Sc<sub>2</sub>TiRh<sub>3</sub> (P4/mmm) by PBEsol → ΔE<sub>f</sub> -0.92 eV per atom
NiCu<sub>4</sub> (I4/m) by PET-OMat-S (machine-learned potential) → ΔE<sub>f</sub> 0.00 eV per atom
Hf<sub>3</sub>ZrIr<sub>4</sub>Sb<sub>4</sub> (P-42m) by PBEsol → ΔE<sub>f</sub> -0.63 eV per atom
ScTaO4 (Pmn21) by MACE-MPA-0 (machine-learned potential) → ΔE<sub>f</sub> -3.27 eV per atom
Lu<sub>4</sub>SnGeTe<sub>2</sub> (I-4) by LDA (remark: doubtful: it includes the strain energy of another functional's geometry) → ΔE<sub>f</sub> -0.36 eV per atom
InAl5Se5S (Cm) by r2SCAN-L (remark: doubtful: it includes the strain energy of another functional's geometry) → ΔE<sub>f</sub> -0.81 eV per atom
TiTa<sub>4</sub>Mo<sub>5</sub> (P4/mmm) by BEEF-vdW (remark: doubtful: it includes the strain energy of another functional's geometry) → ΔE<sub>f</sub> -0.15 eV per atom
Ti<sub>3</sub>CN<sub>2</sub> (Cmcm) by LDA (remark: doubtful: it includes the strain energy of another functional's geometry) → ΔE<sub>f</sub> -1.84 eV per atom
AgGaTeSe (I2<sub>1</sub>2<sub>1</sub>2<sub>1</sub>) by LDA → ΔE<sub>f</sub> -0.27 eV per atom
SrPt2GaAl (I-4m2) by r2SCAN+SOC (remark: doubtful: it includes the strain energy of another functional's geometry) → ΔE<sub>f</sub> -0.96 eV per atom
MgYAuAg (F-43m) by MS1 (remark: doubtful: it includes the strain energy of another functional's geometry) → ΔE<sub>f</sub> -0.65 eV per atom
K<sub>4</sub>I<sub>3</sub>Cl (Pm-3m) by PBEsol → ΔE<sub>f</sub> -1.68 eV per atom
VCu<sub>2</sub> (Cmcm) by PBEsol → ΔE<sub>f</sub> 0.16 eV per atom
Zr<sub>2</sub>I<sub>5</sub>Br (Amm2) by r²SCAN (remark: doubtful: it includes the strain energy of another functional's geometry) → ΔE<sub>f</sub> -1.39 eV per atom
Sn<sub>2</sub>Si<sub>5</sub>C<sub>4</sub>Ge<sub>3</sub> (Cm) by r²SCAN → ΔE<sub>f</sub> 0.34 eV per atom
Y3Rh2In (P4/mmm) by vdW-DF2 (remark: doubtful: it includes the strain energy of another functional's geometry) → ΔE<sub>f</sub> -0.75 eV per atom
Sc<sub>2</sub>VC<sub>2</sub> (C2/c) by MACE-MPA-0 (machine-learned potential) → ΔE<sub>f</sub> -0.58 eV per atom
Y<sub>5</sub>Ru<sub>2</sub>O<sub>12</sub> (C2/m) by HSE06 (remark: doubtful: it includes the strain energy of another functional's geometry) → ΔE<sub>f</sub> -2.88 eV per atom
La<sub>5</sub>PbSiO<sub>12</sub> (C2) by PBEsol → ΔE<sub>f</sub> -2.87 eV per atom
BaPt<sub>2</sub>GeBi (P2<sub>1</sub>/m) by r²SCAN → ΔE<sub>f</sub> -0.75 eV per atom
Y4Co4InGa (C2) by r2SCAN+rVV10 → ΔE<sub>f</sub> -0.29 eV per atom
Al3In2P3Sb2 (Imm2) by r2SCAN+rVV10 (remark: doubtful: it includes the strain energy of another functional's geometry) → ΔE<sub>f</sub> -0.38 eV per atom
SrMg<sub>5</sub>Se<sub>5</sub>S (Cm) by r²SCAN → ΔE<sub>f</sub> -1.59 eV per atom
InGe<sub>6</sub>Te<sub>8</sub> (R-3) by r2SCAN+rVV10 → ΔE<sub>f</sub> -0.03 eV per atom
LuBiO<sub>3</sub> (Pnma) by PBEsol → ΔE<sub>f</sub> -2.40 eV per atom
AgAu<sub>3</sub>Hg<sub>4</sub>Se<sub>4</sub> (P-1) by SOGGA (remark: doubtful: it includes the strain energy of another functional's geometry) → ΔE<sub>f</sub> -0.02 eV per atom
SnGeSi<sub>7</sub>C<sub>3</sub> (Cm) by r2SCAN-L (remark: doubtful: it includes the strain energy of another functional's geometry) → ΔE<sub>f</sub> 0.39 eV per atom
InGa<sub>2</sub>TeSe<sub>2</sub> (Cm) by PBEsol+D3(BJ) (remark: doubtful: it includes the strain energy of another functional's geometry) → ΔE<sub>f</sub> -0.37 eV per atom
Pb<sub>4</sub>Cd<sub>2</sub>S<sub>3</sub>Se<sub>3</sub> (C2/m) by HSE06 (remark: doubtful: it includes the strain energy of another functional's geometry) → ΔE<sub>f</sub> -0.58 eV per atom
AlBiS<sub>2</sub> (P2/c) by r²SCAN → ΔE<sub>f</sub> -0.89 eV per atom
MgScPd<sub>5</sub>Pt (I2<sub>1</sub>2<sub>1</sub>2<sub>1</sub>) by LDA (remark: doubtful: it includes the strain energy of another functional's geometry) → ΔE<sub>f</sub> -0.71 eV per atom
Hf<sub>3</sub>ZrTiSe<sub>10</sub> (Cm), sheet, 1-layer-thick film by r²SCAN (remark: doubtful: it includes the strain energy of another functional's geometry) → ΔE<sub>f</sub> -1.48 eV per atom